According to r2SCAN, AlVO₄ (C2/m) has an atomic volume of 10.6 Å3/atom.
At the PBE level, Os₂AlSi (Fm3̄m) shows an atomic volume of 13.2 Å3/atom.
According to r2SCAN+rVV10, NaPdPCl6 (P-1) has an atomic volume of 27.2 Å3/atom.
At the rev-vdW-DF2 level, HfClF₃ (P1̄) shows an atomic volume of 17.2 Å3/atom.
According to r2SCAN, YIr₃B (Pm3̄m) has an atomic volume of 14.8 Å3/atom.
At the r2SCAN level, BaEu2SiO5 (I4/mcm) shows an atomic volume of 14.7 Å3/atom.
At the r2SCAN+rVV10 level, Cs₂AuN₃ (P4/mmm) shows an atomic volume of 27.0 Å3/atom.
According to r2SCAN+rVV10, NaCoP₂S₆ (P312) has an atomic volume of 20.2 Å3/atom.
At the vdW-DF-cx level, α-ZrNI (Pmmn) shows an atomic volume of 24.0 Å3/atom.
At the r2SCAN level, ZrCu₂Be₃ (Cmmm) shows an atomic volume of 11.6 Å3/atom.
At the r2SCAN level, Rh₃Pb₂Se₂ (R3̄m) shows an atomic volume of 20.1 Å3/atom.
According to r2SCAN, Sc₂TiPt₃ (P4/mmm) has an atomic volume of 17.1 Å3/atom.